First-principles data

Task: estimate the r2SCAN result for BaPt₂In₂ [C2/c].
Answer: R(450 nm) 39 %, R(550 nm) 52 %, R(633 nm) 59 % and R(650 nm) 60 %

Task: estimate the HSE06 result for Ca3P2 [Ia-3].
Answer: calculated direct band gap 2.59 eV and calculated electronic band gap E_g with SOC included 2.59 eV

Task: estimate the r2SCAN result for HgPdRh₂O₆ [Cmmm].
Answer: mean Hg Bader volume 16.9 Å³, mean Pd Bader volume 15.3 Å³, mean Rh Bader volume 10.9 Å³ and mean O Bader volume 10.2 Å³

Q: What does r2SCAN give for Y₃Fe [Cmcm] (remark: metallic, and in good metals electrons carry most of the heat)?
A: The bulk-to-shear modulus ratio is 1.65, the compressional wave velocity is 4.11 km s⁻¹, the shear sound velocity is 2.38 km s⁻¹, the average sound velocity is 2.64 km s⁻¹, the Θ_D is 261 K and the minimum lattice thermal conductivity is 0.54 W/m·K.

Q: What does r2SCAN give for FeCo₅Pt₆ [Immm]?
A: The magnetisation μ_0M is 1.14 T and the spin polarization ratio at the Fermi level is -60 %.

Task: estimate the r2SCAN+rVV10 result for Cs2Er2NpSe6 [C2/m].
Answer: electron density-of-states effective mass 6.3 m₀, effective density of states at the conduction band edge at 300 K 4e+20 cm⁻³, gap to the next-higher conduction band in the same spin channel 0.00 eV, effective mass of a hole (m*_h) 5.4 m₀, hole DOS effective mass 6.6 m₀ and effective valence band density of states (300 K) 4.3e+20 cm⁻³

Q: What does r2SCAN give for Ca₅Mg₃ [Cmmm]?
A: The elastic constant C44 is 5.5 GPa, the elastic constant C55 is 24.7 GPa and the elastic constant C66 is 22.5 GPa.

Task: estimate the r2SCAN result for monazite PrPO₄.
Answer: incompressibility 123 GPa

Task: estimate the r2SCAN shifted to the HSE06 gap result for Ca₅Zr₃F₂₂ [P2₁2₁2].
Answer: static index of refraction (electronic only) 1.55, high-frequency relative permittivity 2.39, optical constant n at 589 nm 1.55, Δn (long-wavelength limit) 0.030, double refraction for 589 nm light 0.030 and V-number 89

Q: What does r2SCAN give for CaZn₂In₂ [I4/mmm]?
A: The R(450 nm) is 64 %, the R(550 nm) is 59 %, the R(633 nm) is 61 % and the R(650 nm) is 60 %.

Task: estimate the r2SCAN result for Ce₂RuZn₄ [P4/nmm].
Answer: net magnetic moment μ 0.00 μB per atom

Q: What does r2SCAN give for BaPtIn3 [P4/nmm] (remark: metallic, and in good metals electrons carry most of the heat)?
A: The bulk-to-shear modulus ratio is 3.37, the compressional wave velocity is 3.15 km s⁻¹, the shear sound velocity is 1.45 km s⁻¹, the average sound velocity is 1.64 km s⁻¹, the Θ_D is 163 K and the minimum lattice thermal conductivity is 0.37 W/m·K.